First-principles data

[DFT (r2SCAN)] Ba2SnMo2N4 (space group P-1): density = 5.61 g/cm³, energy above competing phases = 113 meV/atom, cohesive energy = 4.91 eV/atom, states at Fermi level = 0.27 per eV per atom
[r2SCAN+rVV10] Cu2Pd3Te4 (space group P-3m1): density = 8.58 g/cm³, energy above competing phases = 27 meV/atom, states at Fermi level = 0.37 per eV per atom
[DFT (r2SCAN)] LaV2Ag (space group Cmcm): density = 6.79 g/cm³, energy above competing phases = 60 meV/atom, cohesive energy = 4.11 eV/atom, states at Fermi level = 0.98 per eV per atom
[DFT (r2SCAN)] Hf3TiN5 (space group Cm): density = 9.84 g/cm³, energy above competing phases = 19 meV/atom, cohesive energy = 7.17 eV/atom, states at Fermi level = 0.13 per eV per atom
[DFT (PBEsol)] NbMnSi (space group P-62m): density = 7.20 g/cm³, energy above competing phases = 7 meV/atom, states at Fermi level = 0.58 per eV per atom
[DFT (r2SCAN)] ZrAg3Si (space group P21/m): density = 8.41 g/cm³, energy above competing phases = 33 meV/atom, cohesive energy = 4.15 eV/atom, states at Fermi level = 0.28 per eV per atom
[r2SCAN+rVV10] Y3CuAs2O2 (space group R3m): density = 5.88 g/cm³, cohesive energy = 5.94 eV/atom, states at Fermi level = 0.041 per eV per atom
[r2SCAN+rVV10] Cs8CrO5(N3)3F (space group P1): density = 3.95 g/cm³, cohesive energy = 3.99 eV/atom